With r2SCAN meta-GGA, we obtain for Mn3CoSi4 (space group R3) a strain at the best simple match to Co(0001) that keeps its symmetry of 22.7 %.